First-principles data

triclinic C4O2N4S2 (P-1, no. 2) was studied in r2SCAN+D4, where its formation energy equals 0.02 eV/atom.
NiFe2F8 (C2/m) was studied in r2SCAN+U, where its formation energy equals -2.47 eV/atom.